Compound	Symmetry	Theory	Remark	Energy of mixing ΔE_mix (reference states: MgCdS2 and MgZnS2, both in space group Cm) [meV/atom]
Mg2ZnCdS4	Cm, no. 8	vdW-DF-C09	doubtful: it includes the strain energy of another functional's geometry	0.915